Calculated properties

[r2SCAN ΔSCF on r2SCAN+rVV10 geometries] adsorbate-free Ir(111), surface Ir atom (bonded to 9 Ir, and to Cl of the adsorbate; level with the adsorbate-free surface's top heavy atom; one of 6 alike) beside reacted SnCl4 (split into Cl3Sn (on Ir) and Cl (on Ir)), adsorption density 0.98 nm⁻² (remark: its lab check passed, but had no case like this; other products may be lower): core-level Ir 4f7/2 binding energy (from the Fermi level, calibrated to one measured line) = 60.47 eV, core-level Ir 4f7/2 binding-energy shift (relative to the substrate's own line) = -0.34 eV, initial-state part of the Ir 4f7/2 shift (relative to the substrate's own line) = -0.33 eV, final-state (screening) part of the Ir 4f7/2 shift (relative to the substrate's own line) = -0.01 eV